DFT results

Within r²SCAN, a P antisite on the In site in cubic InP (F-43m, no. 216) (q = +2) (remark: such values missed their lab check, which had only other elements; one k-point can split like atoms by about 0.3 eV) is found to have an initial-state P 2p core-level binding energy shift relative to the pristine crystal for an atom 0.0 Å from the defect center of 3.63 eV, an initial-state EB(defective) − EB(pristine) for P 2p, averaged over 4 atoms 2.2 Å from the defect center of 1.34 eV and an initial-state EB(defective) − EB(pristine) for In 3d, averaged over 11 atoms 4.1 Å from the defect center of 0.64 eV.
Within r²SCAN, a P interstitial in zinc-blende GaP (F-43m, no. 216) (q = -1) (remark: such values missed their lab check, which had only other elements) is found to have an initial-state EB(defective) − EB(pristine) for P 2p, averaged over 2 atoms 1.1 Å from the defect center of -1.31 eV, an initial-state EB(defective) − EB(pristine) for Ga 2p, averaged over 2 atoms 2.5 Å from the defect center of -0.70 eV, an initial-state EB(defective) − EB(pristine) for Ga 2p, averaged over 2 atoms 2.8 Å from the defect center of -0.80 eV, an initial-state EB(defective) − EB(pristine) for P 2p, averaged over 2 atoms 3.6 Å from the defect center of -0.23 eV, an initial-state EB(defective) − EB(pristine) for P 2p, averaged over 2 atoms 3.9 Å from the defect center of -0.46 eV and an initial-state EB(defective) − EB(pristine) for P 2p, averaged over 2 atoms 4.0 Å from the defect center of -0.38 eV.